DFT results

clean (0001) facet of Ru, reaction Hf(OtBu)4 → Hf(OtBu)3* + OtBu* (Hf(OtBu)4 = tetrakis(tert-butoxo)hafnium) at a full inhibitor layer of trimethoxy(propyl)silane (bound by Si(nPr)(OMe)3 → SiC6H15O3* + ½ H2; 1.9 per nm²), A = 1.57 nm², P = 10 Pa by transition-state theory on optB88-vdW//r²SCAN+rVV10 (remark: not checked against measurements; from a constrained structure, not a true saddle; the inhibitors move aside, over an unknown barrier; with estimated vibrations) => log10 of the first-order rate constant for reaction of the adsorbed species, in s⁻¹, at 250 °C -27.3
CH₂NH₂* → CH₂NH* + H* on the N-terminated ε-TaN(101̄1) surface by rev-vdW-DF2 (remark: this method missed its lab check) => E_TS − E_IS, with the adsorbed reactant as initial state 0.90 eV
InGaZnO₄ (IGZO) in P2/m, No. 10, nitrogen–vacancy complex (NO–VO), Ga and Zn ordered in rows, charge -1, on the O site with 2 Ga at 1.88 to 2.15 Å and 2 Zn at 1.97 Å and the O site with 2 Ga at 1.90 Å and 2 Zn at 1.99 to 2.34 Å, atom: Ga with 1 N at 1.86 Å and 3 O at 1.86 to 1.89 Å, 1.9 Å from the defect by r²SCAN => ground-state Bader charge of Ga 1.79 e, defect-induced change in the Bader charge on gallium -0.14 e
one Mo atom on a free-standing trigonal-prismatic (1H) WS₂ monolayer missing one S atom from its upper face by HSE06+rVV10 on r²SCAN+rVV10 geometries (remark: the same calculation in r2SCAN+rVV10 missed its lab check) => depth of the deepest binding site below the free-atom energy (positive if bound) 3.72 eV, transition-state energy for penetration relative to the free atom 1.23 eV, relative energy of the deepest site (zero: adatom on pristine sheet) -2.93 eV, saddle-point energy for permeation through the sheet, relative to an adatom on the pristine sheet 2.02 eV
interstitial Ba impurity in hydrogenated silicon nitride dielectric (amorphous SiN:H, [H] = 20 at.%), Fermi energy at midgap by r²SCAN+rVV10 on r²SCAN geometries (remark: not checked against measurements; the glass is a bond-switching model; no lower charge was tried) => lowest-energy charge state 0.00 e
bare TiSi₂(001) in the C54 phase, reaction [C4H7O]* + Hf(NMe2)4 → NMe2* + [C4H7O]Hf(NMe2)3* (Hf(NMe2)4 = tetrakis(dimethylamido)hafnium) at a full inhibitor layer of butanal (bound by butanal → C4H7O* + H*; 3.8 per nm²), less one molecule per cell,, 1.57 nm² supercell by r²SCAN+rVV10 (remark: not checked against measurements; an unconfirmed saddle; the slab has a lower form) => E_TS − E(separated reactants) -0.02 eV, activation barrier from the adsorbed state 0.99 eV
free pair of neutral ruthenium and rhenium atoms, lowest-energy electronic state found by scalar-relativistic r²SCAN => energy of the second-lowest electron configuration found relative to the lowest at r = 0.8 Å 0.07 eV, energy of the second-lowest electron configuration found relative to the lowest at r = 0.9 Å 0.01 eV, energy of the second-lowest electron configuration found relative to the lowest at r = 1 Å 0.28 eV, energy of the second-lowest electron configuration found relative to the lowest at r = 1.1 Å 0.01 eV, energy of the second-lowest electron configuration found relative to the lowest at r = 1.2 Å 0.41 eV, energy of the second-lowest electron configuration found relative to the lowest at r = 1.3 Å 0.70 eV
AlN(10-10), with one NH2 on each top Al and one H on each top N, reaction N-H* + ZnEt2 → N-ZnEt* + C2H6 (first ligand exchange), 0.93 nm² cell by transition-state theory on r²SCAN+rVV10 (remark: this method missed its lab check on barriers) => log10 of the rate constant in s⁻¹ from the adsorbed state at 100 °C 5.9, log10 of the rate constant in s⁻¹ from the adsorbed state at 200 °C 7.2, log10 of the rate constant in s⁻¹ from the adsorbed state at 300 °C 8.1, log10 of the rate constant in s⁻¹ from the adsorbed state at 400 °C 8.7
amorphous Al2O3 with 7.2 OH per nm², tetrakis(dimethylamido)hafnium adsorbed on a full inhibitor layer of bis(dimethylamino)dimethylsilane (bound by SiMe2(NMe2)2 + H* → SiC4H12N* + C2H7N; 1.8 per nm²), 1.11 nm² cell by optB88-vdW//r²SCAN+rVV10 (remark: not checked against measurements; one patch of a glass that a learned potential made; the slab has a lower form) => non-dissociative adsorption energy (negative if bound) -0.86 eV
GaN (gallium(III) nitride), lithium–fluorine complex (Li_Ga–Fᵢ), lowest-energy structure taken separately for each charge by r²SCAN (remark: the pair may not be bound; not checked against measurements) => lowest principal elastic dipole moment at charge -3 and E_F = E_v (positive sign: defect expands the lattice) 10.5 eV, intermediate principal double-force moment of the defect (elastic dipole, positive = expansive), charge -3, Fermi level at the top of the valence band 11.6 eV, maximum eigenvalue of the elastic dipole tensor P_ij for q = -3 and E_F = E_VBM (positive = expansive) 20.2 eV
a free-standing (111) film of 3 cation layers cut from polar orthorhombic (Pca21) ZrO2, polar axis c, in-plane lattice relaxed, with areas as cut, bare, faces named by its polarization as cut by HSE06 on r²SCAN+rVV10 geometries (remark: not checked against measurements) => total energy of the corresponding bulk phase relative to the bulk m-phase (P21/c) 62.7 meV per cation
gas-phase reaction Ta((CH3)3CN)(N(CH3)2)3 → TaH((CH3)3CN)(N(CH3)2)2 + CH3NCH2 by CCSD(T)//PBE0-D3(BJ) (remark: not checked against measurements) => Δ_rH(298 K) 183.7 kJ/mol